The Si_Ga–Li_Ga center in wurtzite GaN (P63mc) (charge +1, spin 1, about C1 symmetry, nucleus: Li with 4 N at 1.93 to 2.31 Å, part of the defect, 2.23 Å from the atom with the most spin) was studied in HSE06, where its ⁷Li A-tensor eigenvalue with the smallest absolute value equals -2.36 MHz, its intermediate-magnitude principal value of the ⁷Li hyperfine tensor equals -3.62 MHz and its A(⁷Li) principal value (largest in magnitude) equals -7.57 MHz. Within HSE06, the Li_i–Ba_Hf center in monoclinic HfO2 (P21/c) (charge 0, spin 1/2, about C1 symmetry, nucleus: Li with 4 O at 1.82 to 1.96 Å and 3 Hf at 2.63 to 2.72 Å, part of the defect, 2.88 Å from the atom with the most spin) (remark: this charge is never the stable one) is found to have a ⁷Li A-tensor eigenvalue with the smallest absolute value of 1.65 MHz, an intermediate-magnitude principal value of the ⁷Li hyperfine tensor of -2.59 MHz and an A(⁷Li) principal value (largest in magnitude) of -3.66 MHz.